{"formula": "CuGaNSr", "sg": "P4/nmm, no. 129", "xc": "DFT (PBEsol)", "formation energy [eV/atom]": -0.45}
{"formula": "dihafnium nitride", "sg": "R-3m, no. 166", "xc": "DFT (r2SCAN)", "formation energy [eV/atom]": -1.26}
{"formula": "Nb2MoZn", "sg": "P4/mmm", "xc": "rSCAN", "remark": "doubtful: it includes the strain energy of another functional's geometry", "formation energy [eV/atom]": -0.08}
{"formula": "Ga4La", "sg": "I4/mmm, no. 139", "xc": "MS-B86bl", "formation energy [eV/atom]": -0.56}
{"formula": "Bi2Se2ICl", "sg": "Cm", "xc": "rev-vdW-DF2", "remark": "doubtful: it includes the strain energy of another functional's geometry", "formation energy [eV/atom]": -0.65}
{"formula": "VRuNi", "sg": "P-6m2", "xc": "vdW-DF", "formation energy [eV/atom]": -0.10}
{"formula": "Ba2YS3", "sg": "P-3m1", "xc": "DFT (r2SCAN)", "formation energy [eV/atom]": -2.36}
{"formula": "BaIn2S2Se2", "sg": "Cccm, no. 66", "xc": "DFT (PBEsol)", "formation energy [eV/atom]": -1.07}
{"formula": "Al4Hf6NbTa", "sg": "C2/m, no. 12", "xc": "r2SCAN-L", "remark": "doubtful: it includes the strain energy of another functional's geometry", "formation energy [eV/atom]": -0.30}
{"formula": "AlBaGa3", "sg": "I4mm, no. 107", "xc": "r2SCAN+rVV10+SOC", "formation energy [eV/atom]": -0.47}
{"formula": "Y6Zn2AlIn3", "sg": "I4mm", "xc": "DFT (PBEsol)", "formation energy [eV/atom]": -0.48}
{"formula": "LaSbSn2", "sg": "P4/mmm, no. 123", "xc": "DFT (r2SCAN)", "formation energy [eV/atom]": -0.60}
{"formula": "F6Li2NaZn", "sg": "I4/m, no. 87", "xc": "DFT (r2SCAN)", "formation energy [eV/atom]": -2.44}
{"formula": "Sn4SSe2Te", "sg": "R3m", "xc": "DFT (r2SCAN)", "formation energy [eV/atom]": -0.37}
{"formula": "Cu2InGaSe2O2", "sg": "Fmm2", "xc": "DFT (PBEsol)", "formation energy [eV/atom]": -0.65}
{"formula": "MgCd2Ge3As6", "sg": "C2", "xc": "PET-OMat-S (machine-learned potential)", "formation energy [eV/atom]": -0.09}
{"formula": "HgS2TeZn2", "sg": "P3m1, no. 156", "xc": "DFT-LDA", "formation energy [eV/atom]": -0.49}
{"formula": "O11Sc2Ti4", "sg": "C2/m, no. 12", "xc": "hybrid DFT (HSE06)", "formation energy [eV/atom]": -3.28}
{"formula": "Rb2CaMgF6", "sg": "Fm-3m", "xc": "SevenNet-0+D3(BJ) (machine-learned potential)", "formation energy [eV/atom]": -3.43}
{"formula": "Ge7Si", "sg": "P-43m", "xc": "hybrid DFT (HSE06)", "remark": "doubtful: it includes the strain energy of another functional's geometry", "formation energy [eV/atom]": 0.01}
{"formula": "CCuTi2", "sg": "P63/mmc, no. 194", "xc": "MS-B86bl", "formation energy [eV/atom]": -0.44}
{"formula": "Cu3Ge2Sc3Si", "sg": "P-62m, no. 189", "xc": "optPBE-vdW", "formation energy [eV/atom]": -0.65}
{"formula": "B6Hf2Y", "sg": "P6/mmm, no. 191", "xc": "DFT (PBEsol)", "formation energy [eV/atom]": -0.92}
{"formula": "KLaSTe", "sg": "R3m", "xc": "DFT (PBEsol)", "formation energy [eV/atom]": -1.66}